First-principles data

Crystal & Symmetry & Case & Theory & Remark & Highest phonon wavenumber at q = 0 (without LO–TO splitting) [cm⁻¹] \\
\hline
ordered Ba0.5Ca0.5As & #187 & uniaxial strain ∥ [1-100]: +1% & GGA-PBEsol & without LO-TO splitting & 222 \\